r2SCAN run on PtZn5 in C2/m finished: reflectivity at 450 nm = 64 %, reflectivity at 550 nm = 70 %, reflectivity at 633 nm = 69 %, reflectivity at 650 nm = 70 %
r2SCAN run on Ba2Ga4Ge3Sn in P-4m2 finished: reflectivity at 450 nm = 61 %, reflectivity at 550 nm = 56 %, reflectivity at 633 nm = 54 %, reflectivity at 650 nm = 54 %
r2SCAN run on YScCu4 in F-43m finished: reflectivity at 450 nm = 53 %, reflectivity at 550 nm = 51 %, reflectivity at 633 nm = 51 %, reflectivity at 650 nm = 52 %
r2SCAN run on CDyRu2Si in Cmcm finished: reflectivity at 450 nm = 45 %, reflectivity at 550 nm = 49 %, reflectivity at 633 nm = 49 %, reflectivity at 650 nm = 49 %